We ran HSE06 on NiAs-type AlAs [P63/mmc, #194] and found that its density of states N(E) averaged over approximately E_F ± 0.4 eV is 0.147 states/eV per atom.
When Zn_Sb^× in SrZnSbF [P4/nmm, #129] (32-atom supercell) is calculated with LDA, the calculated electronic gap between occupied and empty levels is 0.000 eV.